When monoclinic Ge4O9Sr (C2, No. 5) is calculated with BLYP+D3(BJ), the calculated bandgap energy is 2.55 eV.
When orthorhombic Al3AsPSb (C222, No. 21) (-1% uniaxial deformation along [010]) is calculated with GW (G0W0 from r2SCAN), the calculated bandgap energy is 1.64 eV.
When orthorhombic Cu3Li2Ni3 (Fmmm, No. 69) is calculated with PET-OMat-S (machine-learned potential), the E_form is -0.01 eV per atom.
When orthorhombic IrO4V (Cmmm, No. 65) (at the lattice parameters of RuIrO4) is calculated with DFT-r2SCAN, the near-Fermi-level density of states (DOS, window half-width ≈ 0.2 eV) is 0.497 states/eV per atom, the degree of spin polarisation around EF is 32.11 % and the largest on-site spin moment is 0.935 μ_B.
When rhombohedral AlBiCdTe (R3m, No. 160) is calculated with DFT-r2SCAN, the E_form is -0.28 eV per atom.
We ran DFT-HSE06 on tetragonal Al4FeRu3 (P4/mmm, No. 123) and found that its lowest zone-center optical phonon frequency (negative if imaginary) is 78.54 cm-1.
We ran DFT-HSE06 on TiIrGe (F-43m) and found that its E_form is -0.76 eV per atom.
When BaLaTi2O5 (P4/mmm) is calculated with MACE-MPA-0 (machine-learned potential), the lowest zone-center optical phonon frequency (negative if imaginary) is 87.75 cm-1.
When Na2HgSe2 (I4/mmm) (+1.6% biaxial strain in the (001) plane, other dimensions held) is calculated with DFT-r2SCAN (remark: without LO-TO splitting), the highest Γ-point phonon frequency is 256 cm-1.
We ran DFT-r2SCAN on Pt3Cd (P4/mmm) and found that its theoretical density is 18.00 g/cm^3, its average distance from each atom to its closest neighbor is 2.807 Å, its a is 2.833 Å, its unit-cell parameter c is 8.019 Å and its average Cd-site bond length (12 nearest neighbors) is 2.858 Å.
We ran HISS on Al6P2AsSb3 (P3m1) (-1.5% biaxial strain in the (11-20) plane) and found that its calculated smallest direct gap is 1.115 eV, its elastic strain energy is 5.332 meV atom⁻¹ and its mean biaxial stress (tension positive) is -2.309 GPa.
When NaAgF6 (R-3) (+2% uniaxial strain along [1-100]) is calculated with DFT-PBEsol (remark: without LO-TO splitting), the highest Γ-point phonon frequency is 622 cm-1.